At the HSE06 level, a C–H defect pair (C_Si–H_i) in diamond cubic elemental silicon (charge 0, spin 1/2, about C3v symmetry, nucleus: Si with 4 Si at 2.34 to 2.36 Å, 3.55 Å from the atom with the most spin, mean of 3 alike) (remark: the isotropic part lacks core polarization) shows a smallest-magnitude principal value of the ²⁹Si hyperfine tensor of -31.3 MHz, a ²⁹Si A-tensor principal component of second-largest magnitude of -33.1 MHz and a ²⁹Si A-tensor eigenvalue of greatest magnitude of -41.3 MHz. According to HSE06, a B–O defect pair (B_C–O_i) in 4H-carborundum (4H polytype, charge 0, spin 1/2, on the hexagonal site of C, about Cs symmetry, nucleus: Si with 1 O at 1.63 Å and 3 C at 1.85 Å, 2.68 Å from the atom with the most spin) (remark: this charge is never the stable one; the isotropic part lacks core polarization) has a smallest-magnitude principal value of the ²⁹Si hyperfine tensor of -53.3 MHz, a ²⁹Si A-tensor principal component of second-largest magnitude of -53.5 MHz and a ²⁹Si A-tensor eigenvalue of greatest magnitude of -68.7 MHz.